Simulation summary

According to r2SCAN+rVV10, monoclinic ZrO2 of space group P21/c doped with Sc at a 3.12% cation-site fraction and Cl at a 1.56% anion-site fraction (stress-free, Zr31ScO63Cl SQS supercell, one configuration) (remark: not checked against measurements) has an energy above the polar orthorhombic phase (Pca2_1) of -34.8 meV per formula unit. According to r2SCAN+rVV10//rev-vdW-DF2, NO adsorbed on Rh(111) precovered with 1.9 (MeCp) per nm² (1.57 nm² cell) (remark: the same calculation in rev-vdW-DF2 missed its lab check on clean surfaces; the slab's lower magnetic state isn't used) has an energy of adsorption (negative = exothermic) of -2.83 eV. According to LAK on r2SCAN geometries, an O atom (bonded to 4 Ga; 3.87 Å from the defect) at an O vacancy (charge +2; the missing O was bonded to 3 Ga; nearest metals Ga at 1.9 Å, Ga at 2.2 Å, Ga at 2.6 Å, In at 2.8 Å and Ga at 3.1 Å) in amorphous ternary oxide containing indium and gallium in a mole ratio of 1 to 2 (remark: such values missed their lab check; a learned potential made the glass; includes a lasting rearrangement of the glass; the sign means little, as η is near 1) has a ¹⁷O NMR quadrupolar coupling parameter C_Q of -2.57 MHz. At the PBEsol on HSE06 geometries level, the (W_{Hf}–Si_{Hf}) defect complex in ordered Hf0.5Zr0.5O2 (Pc) (polar orthorhombic phase, Hf and Zr in alternate (001) planes, charge 0, spin 1, about C1 symmetry, nucleus: O with 1 W at 2.06 Å, 1 Hf at 2.10 Å and 1 Zr at 2.14 Å, 2.06 Å from the atom with the most spin) shows an isotropic hyperfine parameter a for ¹⁷O of 3.19 MHz, an axial component of the ¹⁷O hyperfine tensor, (A∥ − A_iso)/2 of 1.94 MHz, a ¹⁷O CQ of 2.06 MHz and a Voronoi atomic spin population ρ of 0.082 electrons.